DFT results

Calculations on a La atom occupying a Hf lattice site (site 1 of 2) in Hf4TaSe10 (space group P-1, triclinic) (on 1 of 8 sublattice sites) with optB86b-vdW (remark: doubtful: it includes the strain energy of another functional's geometry) yield an energy of substitution of -0.05 eV.
With r²SCAN, we obtain for a Sb atom occupying a Te lattice site (site 1 of 2) in MgCu2SiSTe3 (space group Cm, monoclinic) (on 1 of 12 sublattice sites) an energy of substitution of 1.26 eV.
With r²SCAN, we obtain for an Ag atom occupying an Au lattice site (next to 2 Au, 3 In and 4 Sb) in Au4In3Sb (space group Pmm2, orthorhombic) (on 1 of 16 sublattice sites) an energy of substitution of 0.36 eV.
With PBEsol, we obtain for a Co atom occupying a Cu lattice site (next to 3 Au, 5 In and 6 Ni) in Ni5AuCu2In4 (space group P3m1, trigonal) (on 1 of 6 sublattice sites) an energy of substitution of 0.56 eV.
Calculations on a Ga atom occupying a Zn lattice site (site 1 of 3) in Hf6CuZn5 (space group C2/m, monoclinic) (on 1 of 10 sublattice sites) with PET-OMat-S (machine-learned potential) yield an energy of substitution of -0.51 eV.
With TPSS, we obtain for a Sc atom occupying a Zr lattice site (site 1 of 2) in Zr3Ir2NiZn2Ga (space group Cm, monoclinic) (on 1 of 9 sublattice sites) (remark: doubtful: it includes the strain energy of another functional's geometry) an energy of substitution of 0.02 eV.
With HSE06, we obtain for a Sb atom occupying a Pb lattice site in PbHg3Te4 (space group P-43m, cubic) (on 1 of 4 sublattice sites) (remark: doubtful: it includes the strain energy of another functional's geometry) an energy of substitution of 1.26 eV.
With optB88-vdW, we obtain for a Hf atom occupying a Ca lattice site in SrCa2Pt9 (space group C2/m, monoclinic) (on 1 of 6 sublattice sites) (remark: doubtful: it includes the strain energy of another functional's geometry) an energy of substitution of 0.79 eV.